Simulation summary

With r2SCAN+D3(BJ)-ATM, we obtain for a neutral Zn vacancy (4-fold site) in Sr2Zn3Ga5 (P-4m2) (30-atom cell) a N(E) within ~0.4 eV of E_F of 0.321 states/eV per atom.
Calculations on a (110)-oriented surface of Ag1 Au1 Mg2 (Fm-3m) (6.9 Å thick film) with LDA yield a WF of 4.26 eV.
With HSE06, we obtain for Ni2 Sn1 Y2 (Immm) a theoretical electronic band gap of 0.00 eV.
Calculations on Ru incorporated on the Ta sublattice in 2H-tantalum(IV) selenide (P63/mmc) (on 1 of 8 sublattice sites) with HSE06+D3(BJ) (remark: doubtful: the cells may be in different spin or electronic states, so their differences needn't come from the stated change) yield a N(E) within ~0.4 eV of E_F of 0.155 states/eV per atom, a spin polarisation near the Fermi level of -32.44 %, a net spin magnetic moment per cell of 4.44 μB and a largest single-site spin moment (m_max) of 0.521 μB.